First-principles data

The etch step (*O)2SiF2 + Cl2(g) → (*O)SiClF2 + *OCl (Cl2 breaking the Si-O back bond; once the site has reacted with 1 HF) on amorphous SiO2 with 4.1 F/nm² (one Si at the site coordinated before the step to F at 1.56 and 1.57 Å and O at 1.60 and 1.60 Å, 1.45 nm² simulation cell) was studied in transition-state theory on rev-vdW-DF2//r2SCAN+rVV10 (remark: r2SCAN+rVV10 missed its lab check on barriers; a lower path may exist; one patch of a glass that a learned potential made; one site of one small amorphous model; the surface is metastable, as it has a lower form), where its log10 of the rate in s⁻¹ at which a free site reacts over the barrier with the gas at 1 Torr, 25 °C equals -45.9, its log10 of the rate in s⁻¹ at which a free site reacts over the barrier with the gas at 1 Torr, 250 °C equals -25.7, its log10 of the rate in s⁻¹ at which a free site reacts over the barrier with the gas at 1 Torr, 600 °C equals -14.8, its log10 of the rate constant (s⁻¹) from the adsorbed state at 25 °C equals -39.5 and its log10 of the rate constant (s⁻¹) from the adsorbed state at 250 °C equals -17.8.
2H-WSe2 (space group P63/mmc) with Re replacing 3.12% of the W atoms (5.0×10²⁰ cm⁻³) (layered bulk, q = 0 dopants in a periodic supercell, cell fixed at the host r2SCAN+rVV10 lattice, dopant site mm2, spin-orbit coupling not included) was studied in TASK on r2SCAN+rVV10 geometries (remark: not checked against measurements; another form is close in energy, and other methods may prefer it), where its dopant-induced shift of the lowest split conduction-band-edge level in the minority spin channel equals -0.100 eV, its spectral weight of the lowest level of the split conduction band edge (minority spin) equals 56 %, its dopant-induced shift ΔE of the second-lowest sublevel of the minority-spin conduction-band edge equals 0.033 eV, its spectral weight of the 2nd-lowest sublevel of the split CB edge for minority spin equals 11 %, its doping-induced energy shift of the 3rd-lowest sublevel of the split conduction band edge, minority spin equals 0.096 eV and its spectral weight of the third-lowest level into which the conduction band edge splits, minority spin equals 27 %.
Within hybrid DFT (HSE06), an O atom (bonded to 3 Al at 1.71 to 1.86 Å; 6.0 Å into the amorphous Al2O3 from the interface) in a stack of Al2O3 on Ga-terminated GaSb(001) (remark: one small model of the interface) is found to have a ground-state intrinsic atomic orbital charge q_IAO of O of -0.91 e.
Cu on Ge's site in zinc-blende GeSi in F-43m was studied in hybrid DFT (HSE06) (remark: may be too deep; less sure for a partly filled d or f shell; this method missed its lab check), where its E(0/-1) - E_VBM equals 0.28 eV and its E_CBM - E(0/-1) equals 0.81 eV.